First-principles data

GdCo2Si2 in I4/mmm by r2SCAN meta-GGA => magnetization M 0.00 μ_B/atom
orthorhombic ZnSb in Pbca, (111) surface by r²SCAN+rVV10 => surface energy γ 0.55 J/m²